First-principles data

When Cu2CdSnS2Te2 [Fmm2] (P = 2 GPa) is calculated with LDA, the density of states within about 0.2 eV of the Fermi level is 0.066 states/eV per atom.

When Mo3Si2 [P4/mbm] is calculated with PBEsol, the density of states within about 0.2 eV of the Fermi level is 0.605 states/eV per atom.